According to DFT-PBEsol, the barium iridium rhodium boride BaIrRhB₂ (space group I4̄m2) has a ΔHf of -0.51 eV atom⁻¹.
According to WC, Ca₃S₂Se (space group P3̄m1) has a V/N of 23.4 Å³/atom.